## freestanding (101)-oriented ZrO2 thin film 12 cation layers thick, cut from the ferroelectric orthorhombic Pca2_1 phase, c as the polar axis, unpassivated, surface polarity assigned as cleaved
r2SCAN+rVV10 results
remark: not checked against measurements; the film left that phase as it relaxed, and what it became depends on the search
average metal–oxygen bond distance for O bonded to 2 cations at the positively poled surface: 2.03 Å
average Bader charge of O_2c on the P+ surface: -1.26 e
average metal–oxygen bond distance for O bonded to 3 cations at the positively poled surface: 2.12 Å
average Bader charge of O_3c on the P+ surface: -1.32 e